ZnGa₂S₂TeSe in P1 was studied in LDA+U, where its hole eff. mass (directional harmonic avg.) equals 0.293 mₑ.

Within HLE16, Ir4As4TeSe3 in R3 is found to have a hole eff. mass (directional harmonic avg.) of 0.466 mₑ and a median of the optical transition energies of 2.932 eV.

Within DFT-r2SCAN, NiVO₄ in C2/c (remark: doubtful) is found to have a hole eff. mass (directional harmonic avg.) of 2.482 mₑ.

Within BEEF-vdW, CuNbO3 in P-1 (remark: doubtful) is found to have a hole eff. mass (directional harmonic avg.) of 1.551 mₑ.

Within r²SCAN+D3(BJ), Ga₄Ge₄TeS₃ in Pm is found to have a hole eff. mass (directional harmonic avg.) of 0.209 mₑ and an excess enthalpy over a mechanical mixture of R3̄m GaGeTe and R3̄m GaGeS of 8.627 meV atom⁻¹.

CaMgMo₂O₈ in P422 was studied in DFT-HSE06 (remark: doubtful), where its hole eff. mass (directional harmonic avg.) equals 1.729 mₑ.

Within r²SCAN+D3(BJ), a sheet of Hf₃SnS₈ in P2/m (1 monolayer) is found to have a hole eff. mass (directional harmonic avg.) of 0.371 mₑ.

LiCu3Cl4 in I-42m was studied in rSCAN, where its hole eff. mass (directional harmonic avg.) equals 1.744 mₑ and its median of the optical transition energies equals 8.588 eV.